Calculated properties

Calculations on an O atom (bonded to 3 In and 1 Ga; to 2 In and 1 Ga without the defect; 2.70 Å from the defect) at an O vacancy (charge 0; the missing O was bonded to 3 In and 1 Ga; nearest metals In at 1.5 Å, In at 1.9 Å, Ga at 2.4 Å, In at 2.8 Å and Zn at 3.2 Å) in amorphous mixed oxide of indium, gallium and zinc in the atomic proportions 2:1:1 with r2SCAN meta-GGA (remark: such values missed their lab check; a learned potential made the glass; includes a lasting rearrangement of the glass) yield a ¹⁷O quadrupolar coupling constant C_Q of 2.54 MHz and an EFG asymmetry parameter η of 0.21.